a t-Hf0.5Zr0.5O2 (110) slab in vacuum (P42/nmc, 2 cation layers) (indexed on a 3.6 × 3.6 × 5.2 Å cell, Hf and Zr in alternate planes, with 2 H2O taken up on each face per 26 Å² cell) was studied in one-shot HSE06 on r2SCAN+rVV10 orbitals and geometries (remark: the same calculation in r2SCAN+rVV10 missed its lab check; the bare film was held to its symmetry), where its energy change from the bare film (per H2O taken up, negative if favorable) equals -2.497 eV.

a free-standing (001) film of 6 cation layers cut from polar orthorhombic (Pca21) HfO2 (polar axis c, with 2 H2O taken up on each face per 26 Å² cell, faces named by its polarization as cut) was studied in one-shot HSE06 on r2SCAN+rVV10 orbitals and geometries (remark: the same calculation in r2SCAN+rVV10 missed its lab check; the film left that phase as it relaxed, and what it became depends on the search; rough, as the bare film leaves this phase), where its energy change from the bare film (per H2O taken up, negative if favorable) equals -1.205 eV.

a t-ZrO2 (100) slab in vacuum (P42/nmc, 8 cation layers) (indexed on a 3.6 × 3.6 × 5.2 Å cell, with 1 × (O replaced by 2 F) on each face per 37 Å² cell) was studied in r2SCAN+rVV10 (remark: not checked against measurements; it may have no barrier to the lower form; rough, as the bare film leaves this phase; only metastable), where its energy change from the bare film (per O replaced by 2 F, taking up HF and giving off H2O, negative if favorable) equals -2.457 eV.